crystal & symmetry & theory & result \\
\hline
Gd3GaO6 & Cmc21 & DFT (r2SCAN) & number of 5d electrons per gadolinium atom in filled states 1.2; normalized first moment of the occupied Gd 5d projected density of states about the VBM -2.30 eV; number of 4f electrons per gadolinium atom in filled states 7.1; normalized first moment of the occupied Gd 4f projected density of states about the VBM -2.08 eV; number of 4s electrons per gallium atom in filled states 0.5; normalized first moment of the occupied Ga 4s projected density of states about the VBM -5.18 eV \\
MoFeP2 & P6_3/mmc & DFT (r2SCAN) & number of 4d electrons per molybdenum atom in filled states 5.5; normalized first moment of the occupied Mo 4d projected density of states about E_F -3.42 eV; number of 3d electrons per iron atom in filled states 6.9; normalized first moment of the occupied Fe 3d projected density of states about E_F -2.80 eV; number of 3p electrons per phosphorus atom in filled states 3.6; normalized first moment of the occupied P 3p projected density of states about E_F -4.83 eV \\
La2Pt2Ga & Cmmm & DFT (r2SCAN) & number of 4s electrons per gallium atom in filled states 1.3; normalized first moment of the occupied Ga 4s projected density of states about E_F -6.21 eV; number of 4p electrons per gallium atom in filled states 2.0; normalized first moment of the occupied Ga 4p projected density of states about E_F -1.92 eV \\
La8CoRh2 & C2/m & DFT (r2SCAN) & number of 5d electrons per lanthanum atom in filled states 2.2; normalized first moment of the occupied La 5d projected density of states about E_F -1.43 eV; number of 4f electrons per lanthanum atom in filled states 0.1; normalized first moment of the occupied La 4f projected density of states about E_F -1.52 eV; number of 3d electrons per cobalt atom in filled states 7.9; normalized first moment of the occupied Co 3d projected density of states about E_F -1.71 eV \\
Ni3CoTe8 & C2/m & r²SCAN+rVV10 & number of 3d electrons per nickel atom in filled states 8.8; normalized first moment of the occupied Ni 3d projected density of states about E_F -2.60 eV; number of 3d electrons per cobalt atom in filled states 8.0; normalized first moment of the occupied Co 3d projected density of states about E_F -1.86 eV; number of 5s electrons per tellurium atom in filled states 1.9; normalized first moment of the occupied Te 5s projected density of states about E_F -11.78 eV \\
Zr4InGeN2 & P-6m2 & DFT (r2SCAN) & number of 4d electrons per zirconium atom in filled states 2.8; normalized first moment of the occupied Zr 4d projected density of states about E_F -3.01 eV; number of 5s electrons per indium atom in filled states 1.1; normalized first moment of the occupied In 5s projected density of states about E_F -5.72 eV; number of 5p electrons per indium atom in filled states 2.2; normalized first moment of the occupied In 5p projected density of states about E_F -2.79 eV \\
YNb3(PO4)6 & R3 & DFT (r2SCAN) & number of 4d electrons per yttrium atom in filled states 1.1; normalized first moment of the occupied Y 4d projected density of states about the VBM -3.04 eV; number of 4d electrons per niobium atom in filled states 2.5; normalized first moment of the occupied Nb 4d projected density of states about the VBM -4.52 eV; number of 3p electrons per phosphorus atom in filled states 1.0; normalized first moment of the occupied P 3p projected density of states about the VBM -4.99 eV \\
Mn3AlC & Pm-3m & DFT (r2SCAN) & number of 3d electrons per manganese atom in filled states 5.6; normalized first moment of the occupied Mn 3d projected density of states about E_F -2.91 eV; number of 3p electrons per aluminum atom in filled states 2.6; normalized first moment of the occupied Al 3p projected density of states about E_F -3.33 eV; number of 2p electrons per carbon atom in filled states 3.6; normalized first moment of the occupied C 2p projected density of states about E_F -4.91 eV \\
Cr2TiO4 & I4_1/amd & r²SCAN+U & number of 3d electrons per chromium atom in filled states 4.4; normalized first moment of the occupied Cr 3d projected density of states about the VBM -1.81 eV; number of 3d electrons per titanium atom in filled states 2.0; normalized first moment of the occupied Ti 3d projected density of states about the VBM -5.00 eV; number of 2p electrons per oxygen atom in filled states 5.0; normalized first moment of the occupied O 2p projected density of states about the VBM -4.72 eV \\
LaPd6B & R-3m & DFT (r2SCAN) & number of 5d electrons per lanthanum atom in filled states 1.9; normalized first moment of the occupied La 5d projected density of states about E_F -2.55 eV; number of 4f electrons per lanthanum atom in filled states 0.2; normalized first moment of the occupied La 4f projected density of states about E_F -2.17 eV; number of 4d electrons per palladium atom in filled states 9.3; normalized first moment of the occupied Pd 4d projected density of states about E_F -2.66 eV \\
cubic PbVO3 & Pm-3m & r²SCAN+U & number of 6s electrons per lead atom in filled states 1.9; normalized first moment of the occupied Pb 6s projected density of states about E_F -6.87 eV; number of 6p electrons per lead atom in filled states 0.8; normalized first moment of the occupied Pb 6p projected density of states about E_F -5.17 eV; number of 3d electrons per vanadium atom in filled states 3.0; normalized first moment of the occupied V 3d projected density of states about E_F -4.03 eV \\
K4Au6S5 & P-62c & r²SCAN+rVV10 & number of 3p electrons per potassium atom in filled states 6.0; normalized first moment of the occupied K 3p projected density of states about the VBM -13.31 eV; number of 5d electrons per gold atom in filled states 9.6; normalized first moment of the occupied Au 5d projected density of states about the VBM -3.09 eV; number of 3p electrons per sulfur atom in filled states 4.9; normalized first moment of the occupied S 3p projected density of states about the VBM -2.68 eV \\
GdCuOTe & P4/nmm & DFT (r2SCAN) & number of 5d electrons per gadolinium atom in filled states 1.4; normalized first moment of the occupied Gd 5d projected density of states about the VBM -4.69 eV; number of 4f electrons per gadolinium atom in filled states 7.1; normalized first moment of the occupied Gd 4f projected density of states about the VBM -5.28 eV; number of 3d electrons per copper atom in filled states 9.8; normalized first moment of the occupied Cu 3d projected density of states about the VBM -2.53 eV \\
LaCuF6 & R-3m & DFT (r2SCAN) & number of 5d electrons per lanthanum atom in filled states 0.8; normalized first moment of the occupied La 5d projected density of states about the VBM -2.76 eV; number of 4f electrons per lanthanum atom in filled states 0.2; normalized first moment of the occupied La 4f projected density of states about the VBM -2.05 eV; number of 3d electrons per copper atom in filled states 8.7; normalized first moment of the occupied Cu 3d projected density of states about the VBM -3.14 eV \\
C11H18INO6 & P21 & r²SCAN+rVV10 & number of 2p electrons per carbon atom in filled states 2.6; normalized first moment of the occupied C 2p projected density of states about the VBM -5.08 eV; number of 1s electrons per hydrogen atom in filled states 0.7; normalized first moment of the occupied H 1s projected density of states about the VBM -5.06 eV; number of 2p electrons per oxygen atom in filled states 4.5; normalized first moment of the occupied O 2p projected density of states about the VBM -3.35 eV \\
Cs2CrCl5·4H2O & C2/c & r²SCAN+U & number of 1s electrons per hydrogen atom in filled states 0.4; normalized first moment of the occupied H 1s projected density of states about the VBM -7.12 eV; number of 3p electrons per chlorine atom in filled states 5.7; normalized first moment of the occupied Cl 3p projected density of states about the VBM -0.90 eV \\
CuMgO2 & Cmme & DFT (r2SCAN) & number of 3d electrons per copper atom in filled states 9.3; normalized first moment of the occupied Cu 3d projected density of states about the VBM -2.69 eV; number of 2p electrons per oxygen atom in filled states 5.3; normalized first moment of the occupied O 2p projected density of states about the VBM -4.28 eV \\
K2HgSnS4 & C2 & r²SCAN+rVV10 & number of 3p electrons per potassium atom in filled states 6.0; normalized first moment of the occupied K 3p projected density of states about the VBM -13.08 eV; number of 5d electrons per mercury atom in filled states 9.9; normalized first moment of the occupied Hg 5d projected density of states about the VBM -6.34 eV; number of 5s electrons per tin atom in filled states 1.2; normalized first moment of the occupied Sn 5s projected density of states about the VBM -8.05 eV \\
MnAu2Zn3 & Cmmm & DFT (r2SCAN) & number of 3d electrons per manganese atom in filled states 5.7; normalized first moment of the occupied Mn 3d projected density of states about E_F -3.45 eV; number of 5d electrons per gold atom in filled states 9.7; normalized first moment of the occupied Au 5d projected density of states about E_F -5.43 eV; number of 3d electrons per zinc atom in filled states 10; normalized first moment of the occupied Zn 3d projected density of states about E_F -7.94 eV \\
La2FePt3Ge4 & P-4m2 & DFT (r2SCAN) & number of 5d electrons per lanthanum atom in filled states 2.1; normalized first moment of the occupied La 5d projected density of states about E_F -2.80 eV; number of 4f electrons per lanthanum atom in filled states 0.2; normalized first moment of the occupied La 4f projected density of states about E_F -1.95 eV; number of 3d electrons per iron atom in filled states 6.7; normalized first moment of the occupied Fe 3d projected density of states about E_F -2.72 eV \\
SrP & P-62m & r²SCAN+rVV10 & number of 3p electrons per phosphorus atom in filled states 4.5; normalized first moment of the occupied P 3p projected density of states about the VBM -2.14 eV \\
Y2ScMg & Imm2 & DFT (r2SCAN) & number of 4d electrons per yttrium atom in filled states 2.3; normalized first moment of the occupied Y 4d projected density of states about E_F -0.92 eV; number of 3d electrons per scandium atom in filled states 1.8; normalized first moment of the occupied Sc 3d projected density of states about E_F -0.70 eV \\
Sc2CoAs2 & P63/mmc & DFT (r2SCAN) & number of 4p electrons per arsenic atom in filled states 4.1; normalized first moment of the occupied As 4p projected density of states about E_F -3.57 eV \\
CsHS2O7 & P-1 & DFT (r2SCAN) & number of 5p electrons per cesium atom in filled states 6.0; normalized first moment of the occupied Cs 5p projected density of states about the VBM -5.08 eV; number of 1s electrons per hydrogen atom in filled states 0.4; normalized first moment of the occupied H 1s projected density of states about the VBM -8.71 eV; number of 3p electrons per sulfur atom in filled states 1.4; normalized first moment of the occupied S 3p projected density of states about the VBM -6.36 eV \\